WSi2 (I4/mmm, no. 139), interstitial C diffusion, along the fastest diffusion direction, in the (001) plane
functional: r2SCAN+rVV10 + harmonic transition-state theory on rescaled r2SCAN geometries and vibrations
remark: not checked against measurements; most of the impurity would be trapped at vacancies, so a measured diffusivity would be lower
log10 of the diffusivity in m²/s (100 °C): -17.7
log10 of the diffusivity in m²/s (400 °C): -12.9
log10 of the diffusivity in m²/s (800 °C): -10.5
activation energy of diffusion (Arrhenius slope at 400 °C): 0.81 eV
log10 of the diffusion prefactor D0 in m²/s (400 °C): -6.8

monoclinic HfO2(001)/amorphous SiO2 stack, O atom (bonded to 3 Si at 1.73 to 1.89 Å; 5.3 Å from the defect's centre; 2.9 Å into the amorphous SiO2 from the interface) at an O vacancy (charge +2; 3.4 Å into the amorphous SiO2 from the interface) in a stack
functional: DFT-HSE06
remark: one small model of the interface; atoms move off their sites
intrinsic-atomic-orbital (IAO) charge of O (ground state): -0.84 e

the gas-phase ligand exchange Ru(CH2CHCH2)2(cod) + AlCl3 → Ru(CH2CHCH2)(cod)Cl + Al(CH2CHCH2)Cl2, cod: 1,5-cyclooctadiene
functional: PW6B95-D3(BJ)//ωB97X-D3(BJ)
remark: not checked against measurements
reaction enthalpy at 298 K: 118.8 kJ/mol

interstitial H in amorphous In-W-O with an In/W atomic ratio of 5/1, site mean
functional: DFT-r2SCAN
remark: a learned potential made the glass; not checked against measurements
energy as a hydroxyl beside two trapped electrons less that as a hydride (charge -1): -0.72 eV

rutile SnO2 (P42/mnm, no. 136), Ni atom occupying a Sn lattice site (Ni_Sn), most stable geometry for each charge state
functional: DFT-r2SCAN
remark: the supercell may bias an open shell's anisotropy; not checked against measurements
lowest principal value of the elastic dipole (positive if it expands the crystal) (charge -2, Fermi level at the valence band top): -0.8 eV
middle principal value of the elastic dipole (positive if it expands the crystal) (charge -2, Fermi level at the valence band top): -0.5 eV
highest principal value of the elastic dipole (positive if it expands the crystal) (charge -2, Fermi level at the valence band top): 3.1 eV

non-crystalline InGaZnO4 carrying 6.9 OH per nm² of surface, surface O atom (bonded to H and In; accepting an H bond from F; 0.2 Å above the adsorbate-free surface's top heavy atom) beside intact adsorbed HF, θ = 0.86 nm⁻²
functional: PBEsol ΔSCF on r2SCAN+rVV10 geometries
remark: its lab check passed, but had no case like this; one small patch, and a learned potential made the glass; the surface is metastable, as it has a lower form; at best metastable, as a reacted form is lower; a bond of the surface opens
core-level O 1s binding energy (from the vacuum level of the adsorbate-free surface, calibrated to one measured line): 536.39 eV
core-level O 1s binding-energy shift (relative to the substrate's own line): 1.75 eV

amorphous silicon oxycarbide with 9% C and no H (modelled as Si42C10O64), reaction Si-C + HBr → Si-Br + H-C of one molecule with one Si-C bond, at one 1.88 Å bond picked for a low transition state, with the attacked Si bonded to 2 O and 2 C, and the leaving C to 4 Si at angles of 87°, 109° and 139° to the bond
functional: r2SCAN+rVV10
remark: this method missed its lab check on reaction energies; the glass is a bond-switching model
reaction energy (from the free gas and the empty glass, negative if favourable): 1.00 eV

RhSi (Pnma), Mg on Rh's site
functional: DFT-r2SCAN
Bader charge of Mg: 1.62 e
magnetic moment of Mg: 0 μB
relaxation volume: 5.8 Å³
shortest Mg-Si distance: 2.52 Å
shortest Mg-Rh distance: 2.76 Å

α-Al2O3 (R-3c, no. 167), Hf atom occupying an Al lattice site (Hf_Al), defects of charge -1 at 1×10²⁰ cm⁻³, no scattering by free electrons or holes, mean over crystal directions
functional: r2SCAN + T-matrix and Boltzmann transport
remark: this method missed its lab check on dopants that give free carriers; the defect's scattering is probably a little low; may not be converged in the phonon mesh
reduction of the lattice thermal conductivity at 300 K: 41 %
added thermal resistivity at 300 K: 17 m K/kW

a-In–Ga–Zn–O with cation ratio In:Ga:Zn = 2:1:3, Zn atom (bonded to 5 O; 3.46 Å from the defect) at an O vacancy (charge +2; the missing O was bonded to 2 In and 1 Zn; nearest metals In at 2.3 Å, In at 2.5 Å, Zn at 2.8 Å, Ga at 2.9 Å and Ga at 3.0 Å)
functional: HSE06 on r2SCAN geometries
remark: such values missed their lab check; a learned potential made the glass
quadrupole coupling C_Q of ⁶⁷Zn: 17.6 MHz

bare TaN(100) in the cubic structure following fluorine adsorption, 20.8 × 10¹⁴ cm⁻² F added, removal of one surface atom as TaF5(g), 0.77 nm² supercell
functional: RPBE//r2SCAN+rVV10
remark: not checked against measurements; a rebuilt layer, which a real surface needn't reach; an upper bound; r2SCAN+rVV10's magnetism here may be an artefact; the slab may be too thin; the starting surface has a lower form
removal energy (at the easiest site found, with any ligands taken from the surface): 1.42 eV

(110) CuCl, reaction Cu* + Cl* + C2H6(g) → Cu vacancy + Cu(C2H5)(g) + HCl(g) at a top Cu atom (originally bonded to 3 Cl), 1.60 nm² supercell
functional: r2SCAN+rVV10
remark: this method missed its lab check on which materials etch; the whole slab distorted, so it may not be the real surface
overall reaction energy per atom removed: 4.46 eV

near-interface O vacancy in the nitrided SiO2/4H-SiC system on the polar (0001) and (000-1) faces, depth 2.0 Å in a-SiO2 from interface 1, Si-face 4H-SiC(0001)/nitrided SiO2, site bound to 2 Si
functional: DFT-HSE06
remark: one site in one model; the carrier is trapped on other atoms nearby; its rebonding leaves an atom further out short of a bond; this method missed its lab check; includes rebonding
vertical level above valence band of 4H-SiC (charge +1 to 0): 3.00 eV
relaxation energy after the vertical transition (charge +1 to 0): 0.76 eV
mass-weighted displacement ΔQ between the charge states (+1/0): 15.5 amu^½ Å

ordered GeSe0.25S0.75 (P-1, no. 2), interstitial Mg atom (Mg_i), ordered alloy, chemical potentials referenced to the elemental phases
functional: DFT-HSE06
remark: a lower state may be missing; not checked against measurements
formation energy with Fermi level at valence band top (charge +2): -1.45 eV

a-Si2N2O (1.7 NH2 nm⁻², 3.4 OH nm⁻², 3.4 NH nm⁻²), etch step (*NH)2(*O)Si(OH) + H2O(g) + H2O(g) → (*NH)(*O)Si(OH)2 + *NH2 + H2O(g) (H2O breaking the Si-N back bond, with a second H2O as the proton's relay), central Si with r(Si–O) = 1.62, 1.66 Å and r(Si–N) = 1.70, 1.73 Å before reaction, scissile bond 1.73 Å, A_cell = 1.18 nm²
functional: r2SCAN+rVV10
remark: its edge-sharing tetrahedra may be unusually reactive; one patch of a glass that a learned potential made; one site of one small amorphous model; the surface is metastable, as it has a lower form
zero-point correction to the reaction energy (from the separated reactants to the separated products): 0.13 eV

hexagonal CdSe, I atom occupying a Se lattice site (I_Se), μ_i = μ_i(pure element) for every species
functional: rev-vdW-DF2 with HSE06 band edges
remark: not converged with the cell's size; not checked against measurements
formation energy with Fermi level in mid gap: 0.08 eV
most stable charge with Fermi level in mid gap: 1 e